DFT results

formula	system	theory	remark	result
amorphous In-Ga-Zn oxide (In:Ga:Zn = 5:1:6)	metal with a share of the trapped electrons at an O vacancy (charge 0)	r²SCAN	such values missed their lab check; a learned potential made the glass; some sites may ionize in a larger cell; some sites include a lasting rearrangement of the glass	average absolute value of e²qQ/h (C_Q) for ⁶⁷Zn at 9 such sites occupied by zinc 15.1 MHz; smallest absolute ⁶⁷Zn NQCC (C_Q) of 9 sites with Zn in that position 6.2 MHz; largest absolute ⁶⁷Zn quadrupole coupling constant C_Q among 9 sites occupied by Zn 19.8 MHz; spread (1 s.d.) in the absolute value of the nuclear quadrupole coupling constant C_Q of ⁶⁷Zn among 9 sites where the atom is zinc 5.1 MHz; arithmetic mean of the unsigned ⁷¹Ga quadrupole couplings C_Q (eQV_zz/h) at 7 such gallium sites 14.1 MHz; lowest gallium-71 quadrupolar coupling magnitude C_Q across 7 sites where the atom is gallium 10.2 MHz
a-GaZnO (Ga:Zn = 1:2)	metal with a share of the trapped electrons at an O vacancy holding one H (charge -1; with two electrons trapped on metals)	r²SCAN	such values missed their lab check; a learned potential made the glass; some sites may ionize in a larger cell; some sites include a lasting rearrangement of the glass; most sites are probably less stable than at charge +1	average absolute value of e²qQ/h (C_Q) for ⁶⁷Zn at 25 such sites occupied by zinc 24.6 MHz; smallest absolute ⁶⁷Zn NQCC (C_Q) of 25 sites with Zn in that position 12.8 MHz; largest absolute ⁶⁷Zn quadrupole coupling constant C_Q among 25 sites occupied by Zn 43.8 MHz; spread (1 s.d.) in the absolute value of the nuclear quadrupole coupling constant C_Q of ⁶⁷Zn among 25 sites where the atom is zinc 8.8 MHz; ⁶⁷Zn NQCC magnitude abs(C_Q), averaged over the 3 sites where it is bonded to 2 O 41.4 MHz; ⁶⁷Zn NQCC magnitude abs(C_Q), averaged over the 21 sites where it is bonded to 3 O 22.1 MHz